First-principles data

Task: estimate the MACE-MPA-0 (machine-learned potential) result for Ni3S (Cmcm) (remark: doubtful: it relaxed to a cell whose proportions differ from the given one's by over 8%).
Answer: mean atomic volume 12.1 Å^3/atom

Task: estimate the r2SCAN result for trigonal PbCdSSe (P3m1).
Answer: mean atomic volume 28.5 Å^3/atom

Q: What does HISS give for rhombohedral Mo$_2$GaC (R3m)?
A: The mean atomic volume is 12.8 Å^3/atom.

Q: What does r2SCAN give for cubic Sn$_3$InO (Pm$\bar{3}$m) (+2% biaxial strain in the (001) plane)?
A: The mean atomic volume is 23.6 Å^3/atom.

Q: What does SCAN+rVV10 give for tetragonal In$_2$AlNAs$_2$ (I$\bar{4}$m2)?
A: The mean atomic volume is 21.5 Å^3/atom.

Task: estimate the mBEEF result for RbK2Cl3 (P-3m1).
Answer: mean atomic volume 33.5 Å^3/atom

Task: estimate the HSE06 result for tetragonal Ta$_2$WC$_2$Si (I4mm).
Answer: mean atomic volume 13.3 Å^3/atom

Task: estimate the r2SCAN result for rhombohedral Sr$_3$Bi$_2$ (R$\bar{3}$).
Answer: mean atomic volume 40.5 Å^3/atom

Task: estimate the MACE-MPA-0 (machine-learned potential) result for trigonal Ta$_2$W$_3$Ru$_4$ (P$\bar{3}$m1).
Answer: mean atomic volume 15.5 Å^3/atom

Task: estimate the PBEsol result for In4S2TeSe3 (P1).
Answer: mean atomic volume 28.9 Å^3/atom

Q: What does HISS give for orthorhombic Mo$_2$ZrN (Cmmm)?
A: The mean atomic volume is 14.4 Å^3/atom.

Q: What does PET-MAD-S 1.6 (machine-learned potential) give for Li2PbGeS3Se (Cm)?
A: The mean atomic volume is 21.8 Å^3/atom.